Hf4Co2In4Sn (P2/m)
functional: r2SCAN meta-GGA
hafnium 5d occupation number per atom: 3.2
mean energy of the filled hafnium 5d states measured from the Fermi level: -2.47 eV
cobalt 3d occupation number per atom: 7.8
mean energy of the filled cobalt 3d states measured from the Fermi level: -2.33 eV
indium 5s occupation number per atom: 1.1
mean energy of the filled indium 5s states measured from the Fermi level: -6.27 eV

Hf2TiNi4Si4 (Immm, #71)
functional: r2SCAN meta-GGA
hafnium 5d occupation number per atom: 3.2
mean energy of the filled hafnium 5d states measured from the Fermi level: -3.37 eV
titanium 3d occupation number per atom: 3.0
mean energy of the filled titanium 3d states measured from the Fermi level: -2.02 eV
nickel 3d occupation number per atom: 8.9
mean energy of the filled nickel 3d states measured from the Fermi level: -2.68 eV

Ce4N2Se3 (C2/c, #15)
functional: r2SCAN meta-GGA
selenium 4p occupation number per atom: 4.6
mean energy of the filled selenium 4p states measured from the Fermi level: -3.61 eV

AgIr(SO4)2 (C2/m, #12)
functional: r2SCAN meta-GGA
silver 4d occupation number per atom: 9.9
centroid of the occupied Ag 4d PDOS (E_VBM = 0): -1.53 eV
iridium 5d occupation number per atom: 7.1
centroid of the occupied Ir 5d PDOS (E_VBM = 0): -2.23 eV
sulfur 3p occupation number per atom: 1.2
centroid of the occupied S 3p PDOS (E_VBM = 0): -8.21 eV

La2MgNi4Si3 (P-4m2, #115)
functional: r2SCAN meta-GGA
silicon 3p occupation number per atom: 3.2
mean energy of the filled silicon 3p states measured from the Fermi level: -3.07 eV

C4H9Br2NO2 (P212121)
functional: r2SCAN+rVV10
carbon 2p occupation number per atom: 2.6
centroid of the occupied C 2p PDOS (E_VBM = 0): -5.40 eV
hydrogen 1s occupation number per atom: 0.6
centroid of the occupied H 1s PDOS (E_VBM = 0): -5.73 eV
oxygen 2p occupation number per atom: 4.3
centroid of the occupied O 2p PDOS (E_VBM = 0): -3.86 eV

Sr3Zn4Al4 (I-43m, #217)
functional: r2SCAN meta-GGA
zinc 3d occupation number per atom: 9.9
mean energy of the filled zinc 3d states measured from the Fermi level: -7.55 eV
aluminum 3p occupation number per atom: 3.1
mean energy of the filled aluminum 3p states measured from the Fermi level: -2.59 eV

La2MgIr3Si4 (P-4m2, #115)
functional: r2SCAN meta-GGA
silicon 3p occupation number per atom: 2.9
mean energy of the filled silicon 3p states measured from the Fermi level: -3.44 eV

ZrZnPN (R-3m, #166)
functional: r2SCAN meta-GGA
nitrogen 2p occupation number per atom: 4.1
centroid of the occupied N 2p PDOS (E_VBM = 0): -4.09 eV

C11H9ClN2 (P-1)
functional: r2SCAN+rVV10
chlorine 3p occupation number per atom: 5.1
centroid of the occupied Cl 3p PDOS (E_VBM = 0): -3.97 eV

Sc3Zr3CuTe2 (P-62m)
functional: r2SCAN meta-GGA
scandium 3d occupation number per atom: 1.9
mean energy of the filled scandium 3d states measured from the Fermi level: -1.36 eV
zirconium 4d occupation number per atom: 3.4
mean energy of the filled zirconium 4d states measured from the Fermi level: -1.73 eV
copper 3d occupation number per atom: 9.6
mean energy of the filled copper 3d states measured from the Fermi level: -3.56 eV

Pd12AgBi3 (P4/mmm, #123)
functional: r2SCAN meta-GGA
palladium 4d occupation number per atom: 9.4
mean energy of the filled palladium 4d states measured from the Fermi level: -2.59 eV
silver 4d occupation number per atom: 9.8
mean energy of the filled silver 4d states measured from the Fermi level: -4.15 eV
bismuth 6s occupation number per atom: 1.7
mean energy of the filled bismuth 6s states measured from the Fermi level: -11.33 eV

Sr3Mg2In3 (Cmcm, #63)
functional: r2SCAN meta-GGA
indium 5s occupation number per atom: 1.6
mean energy of the filled indium 5s states measured from the Fermi level: -5.26 eV
indium 5p occupation number per atom: 3.3
mean energy of the filled indium 5p states measured from the Fermi level: -1.29 eV

K6Ti2OS6 (P2_1/c, #14)
functional: r2SCAN+rVV10
potassium 3p occupation number per atom: 6.0
centroid of the occupied K 3p PDOS (E_VBM = 0): -12.75 eV
titanium 3d occupation number per atom: 2.5
centroid of the occupied Ti 3d PDOS (E_VBM = 0): -1.99 eV
oxygen 2p occupation number per atom: 4.9
centroid of the occupied O 2p PDOS (E_VBM = 0): -3.66 eV

GdAsS (Pnma, #62)
functional: r2SCAN meta-GGA
gadolinium 5d occupation number per atom: 1.9
gadolinium 4f occupation number per atom: 7.1
mean energy of the filled gadolinium 4f states measured from the Fermi level: -5.29 eV
arsenic 4s occupation number per atom: 1.7
mean energy of the filled arsenic 4s states measured from the Fermi level: -10.86 eV
arsenic 4p occupation number per atom: 3.4

BaSc2Sb2O (P4/mmm, #123)
functional: r2SCAN+rVV10
antimony 5p occupation number per atom: 4.2
mean energy of the filled antimony 5p states measured from the Fermi level: -2.10 eV
oxygen 2p occupation number per atom: 5.0
mean energy of the filled oxygen 2p states measured from the Fermi level: -5.05 eV

Y20Sn12C (P2/m)
functional: r2SCAN meta-GGA
yttrium 4d occupation number per atom: 2.0
mean energy of the filled yttrium 4d states measured from the Fermi level: -1.81 eV
tin 5s occupation number per atom: 1.3
mean energy of the filled tin 5s states measured from the Fermi level: -7.46 eV
tin 5p occupation number per atom: 3.2
mean energy of the filled tin 5p states measured from the Fermi level: -2.09 eV

Cs2TlMg2F7 (I4/mmm, #139)
functional: r2SCAN meta-GGA
fluorine 2p occupation number per atom: 5.8
centroid of the occupied F 2p PDOS (E_VBM = 0): -2.79 eV

SrFeF6 (R-3m, #166)
functional: r2SCAN+U
iron 3d occupation number per atom: 5.4
mean energy of the filled iron 3d states measured from the Fermi level: -6.05 eV
fluorine 2p occupation number per atom: 5.6
mean energy of the filled fluorine 2p states measured from the Fermi level: -2.88 eV

CsBi2Cl7 (Cmmm, #65)
functional: r2SCAN+rVV10
cesium 5p occupation number per atom: 6.0
centroid of the occupied Cs 5p PDOS (E_VBM = 0): -6.61 eV
bismuth 6s occupation number per atom: 2.0
centroid of the occupied Bi 6s PDOS (E_VBM = 0): -9.26 eV
bismuth 6p occupation number per atom: 1.8
chlorine 3p occupation number per atom: 5.5

C14H8AuFeN7 (C2/m)
functional: r2SCAN+rVV10
nitrogen 2p occupation number per atom: 3.4
centroid of the occupied N 2p PDOS (E_VBM = 0): -5.43 eV
hydrogen 1s occupation number per atom: 0.6
centroid of the occupied H 1s PDOS (E_VBM = 0): -6.94 eV

ZnAs (Cm)
functional: r2SCAN meta-GGA
zinc 3d occupation number per atom: 10
mean energy of the filled zinc 3d states measured from the Fermi level: -7.37 eV
arsenic 4s occupation number per atom: 1.8
mean energy of the filled arsenic 4s states measured from the Fermi level: -11.06 eV
arsenic 4p occupation number per atom: 4.2
mean energy of the filled arsenic 4p states measured from the Fermi level: -3.11 eV

Ca7RuN6 (Pbcn, #60)
functional: r2SCAN meta-GGA
ruthenium 4d occupation number per atom: 6.3
centroid of the occupied Ru 4d PDOS (E_VBM = 0): -4.23 eV
nitrogen 2p occupation number per atom: 4.6
centroid of the occupied N 2p PDOS (E_VBM = 0): -3.15 eV

YZn11Ga (C2/m, #12)
functional: r2SCAN meta-GGA
yttrium 4d occupation number per atom: 3.0
mean energy of the filled yttrium 4d states measured from the Fermi level: -2.35 eV
zinc 3d occupation number per atom: 10
mean energy of the filled zinc 3d states measured from the Fermi level: -7.98 eV
gallium 4s occupation number per atom: 1.5
mean energy of the filled gallium 4s states measured from the Fermi level: -7.54 eV